First-principles data

Task: estimate the mTASK result for SnInBaH (P3m1).
Answer: CBM effective mass 0.05 m_e

Task: estimate the DFT-PBEsol result for BaPdF6 (Fm-3m) (remark: doubtful).
Answer: CBM effective mass 1.13 m_e

Q: What does EV93 give for Zn2Be2STe3 (Pmm2)?
A: The CBM effective mass is 0.36 m_e.

Q: What does TASK give for KIn3As2Te2 (P-4m2)?
A: The CBM effective mass is 0.18 m_e.

Q: What does MVS give for TiO3 (Cmcm) (remark: doubtful)?
A: The CBM effective mass is 3.09 m_e.

Task: estimate the DFT-HSE06 result for Ag2SrS2 (P-3m1).
Answer: CBM effective mass 0.20 m_e

Task: estimate the DFT-HSE06 result for CuAu2PSe4 (I-4).
Answer: CBM effective mass 0.07 m_e

Task: estimate the DFT (LDA) result for Sc2Bi3Sb3S12 (R3).
Answer: CBM effective mass 0.57 m_e

Q: What does DFT-r2SCAN give for Na2LiInBrCl5 (P1)?
A: The CBM effective mass is 0.86 m_e.

Task: estimate the DFT-r2SCAN result for Sn2Zn2S3Se (Cm).
Answer: CBM effective mass 0.41 m_e

Task: estimate the DFT-PBEsol result for Al4P3As (Pmm2).
Answer: CBM effective mass 0.30 m_e

Task: estimate the PBEsol+SOC result for KRb3Po2 (P-4m2).
Answer: CBM effective mass 0.22 m_e

Task: estimate the DFT-r2SCAN result for KGeTaO5 (C2/c).
Answer: CBM effective mass 0.72 m_e

Q: What does DFT-r2SCAN give for Zn2Hg2CdTe5 (R3m)?
A: The CBM effective mass is 0.04 m_e.

Q: What does DFT-r2SCAN give for BiAg2NaBrCl5 (P1)?
A: The CBM effective mass is 1.10 m_e.

Task: estimate the DFT-r2SCAN result for Al3GaSc2N6 (P3m1).
Answer: CBM effective mass 0.53 m_e

Task: estimate the rev-vdW-DF2 result for TlYSe3 (R3m).
Answer: CBM effective mass 0.27 m_e

Q: What does DFT-r2SCAN give for Ca6SeS5 (C2/m) (remark: doubtful)?
A: The CBM effective mass is 0.42 m_e.

Task: estimate the rVV10 result for MoW2S5Se (Cm) (remark: doubtful).
Answer: CBM effective mass 0.67 m_e

Task: estimate the vdW-DF2 result for Mg2KRbSb2 (P4mm).
Answer: CBM effective mass 0.12 m_e

Q: What does DFT-PBEsol give for CdLi2I4 (Cmmm)?
A: The CBM effective mass is 0.39 m_e.

Q: What does DFT-PBEsol give for RbCs3N6Br2 (P4) (remark: doubtful)?
A: The CBM effective mass is 0.69 m_e.

Q: What does DFT-PBEsol give for Ag2SrSe2 (P-3m1)?
A: The CBM effective mass is 0.07 m_e.

Task: estimate the r2SCAN+SOC result for Hg3Mg2S4Se (R3m).
Answer: CBM effective mass 0.09 m_e